DFT results

Compound; Space group; System; Functional; Remark; Result
C6Br4S4; P21/c; -; HSE06+D3(BJ); -; calculated band-gap energy 2.07 eV
Mg3N2; P-3m1; +3% biaxial strain in the (11-20) plane, other dimensions held; HSE06; -; electron band mass 0.18 m_e
CuGa2AsSe2; I-4m2; -; HSE12s; -; "calculated direct gap E_g,dir 1.092 eV; optical transition energy (median) 5.272 eV"
rhombohedral intermetallic Cu6Pb; R-3m; -; LDA; doubtful: it includes the strain energy of another functional's geometry; formation enthalpy 0.17 eV per atom
orthorhombic hafnium chromium nitride HfCr2N; Amm2; -; r2SCAN; doubtful; total magnetic moment per atom 0.26 Bohr magnetons per atom
rhombohedral intermetallic BaLa2Ir; R-3m; under biaxial strain of -0.5% in the (0001) plane; TM; doubtful; Fermi velocity averaged over the Fermi surface 2.884 10⁵ m/s
tetragonal lanthanum osmium zinc carbide LaOs2Zn2C; P4/mmm; -; optB88-vdW; -; formation enthalpy -0.21 eV per atom
monoclinic scandium gallium aluminum nitride Sc3GaAl4N8; Cm; -; MACE-MPA-0+D3(BJ) (machine-learned potential); -; incompressibility 164 GPa
cubic lead tin sulfide Pb7SnS8; Fm-3m; -; r2SCAN; -; formation enthalpy -0.64 eV per atom
orthorhombic mercury zinc telluride Hg3ZnTe4; Fmm2; -; r2SCAN; -; "a-axis length 9.136 angstrom; length of lattice vector b 9.140 angstrom; cell parameter along the c axis 12.90 angstrom; crystallographic density D_x 7.258 g/cm^3; mean nearest-neighbour distance 2.728 angstrom"
hexagonal Ge2Bi2Te5; P-3m1; under biaxial strain of -0.8% in the (0001) plane; rev-vdW-DF2; -; mean atomic volume 31.0 Å³ per atom
monoclinic magnesium vanadium fluoride MgVF5; C2/c; constrained to the MgInF5 lattice; Hartree-Fock; -; largest local magnetic moment (spin contribution) 1.905 μ_B